Computed values

r2SCAN meta-GGA predicts that Se_Ge in beta-Ge3N4 in No. 176 (1 out of 18) has a substitution energy of 5.7 eV.

PET-OMat-S (machine-learned potential) predicts that Ti2VGe6 in No. 21 has a shear modulus (Hill average) of 77.29 GPa, a Young's modulus (Hill average) of 190.7 GPa, a Poisson's ratio (Hill average) of 0.234, a longitudinal speed of sound in a polycrystal of 5.698 km/s, a transverse speed of sound in a polycrystal of 3.360 km/s and an elastic Debye temperature of 442.7 K.

HSE06 hybrid DFT gives Ge_Ga (site 3 of 3) in HfNi6Ga6 in No. 12 (1 out of 12) a density of states within about 0.4 eV of the Fermi level of 0.443 states/eV per atom.

r2SCAN meta-GGA predicts that neutral v_F (site 2 of 2) in KBaVF6 in No. 156 (calculated in a cell of 27 atoms) has a mean outward shift of the defect site's first shell of neighbours of 0.093 Å and a largest shift of a host atom of 0.348 Å.

GGA-PBEsol predicts that Pd substituting for Pt (4-fold site) in YPt4Ga2Al in R-3m (1 in 16) has a density of states within about 0.4 eV of the Fermi level of 0.308 states/eV per atom.

r2SCAN meta-GGA predicts that neutral V_Hf (site 2 of 3) in YHf5N6 in No. 12 (calculated in a cell of 36 atoms) has a mean outward shift of the defect site's first shell of neighbours of 0.120 Å and a largest shift of a host atom of 0.138 Å.

HISS+SOC gives a (11-20)-oriented slab of YScAu2Ga2 (≈9 Å thick, Au → Hg substitution at the outermost Au sites) a density of states within about 0.2 eV of the Fermi level of 0.460 states/eV per atom.

r2SCAN+D3(BJ)-ATM predicts that Y2LuScO6(010) in No. 14 (film 10.9 angstroms in thickness) has an electron affinity of 1.8 eV.

GGA-PBEsol predicts that S substituting for O (site 2 of 3) in Pb3Hf2SnO9 in P3m1 (1 in 18) has a calculated widest gap near the Fermi level of 1.724 eV and a calculated gap between filled and empty levels of 1.724 eV.

HSE06 hybrid DFT gives ZnO(110) in No. 87 (film 5.8 angstroms in thickness) an electron affinity of 3.5 eV. Experimentally, ZnO (P63mc) has an electron affinity of 4.3 eV (quoted as conduction band energy).

HSE06 hybrid DFT predicts that Ca4Al2N in I41/amd has a calculated band gap of 0.0 eV.

GGA-PBEsol predicts that Mg_Ca in SrCa2Pt9 in No. 12 (1 out of 6) has a density of states within about 0.4 eV of the Fermi level of 0.581 states/eV per atom.

HSE06+D3(BJ) predicts that a two-dimensional (2D) nanosheet of TaMoSe4 in No. 8 (1L) (remark: doubtful: this k-mesh is coarse for a metal) has an electron affinity of 5.2 eV.

GGA-PBEsol gives Hg_Al in WMo2Al in No. 225 (25% Hg-doped) a density of states within about 0.4 eV of the Fermi level of 0.786 states/eV per atom.

HSE06 hybrid DFT gives Bi substituting for Sb in Zn2Si2As3Sb in C2 (1 in 4) (remark: doubtful: it includes the strain energy of another functional's geometry) a substitution energy of 0.6 eV.

TASK gives FeSeS in No. 14 a mean electron mass of 1.46 electron masses.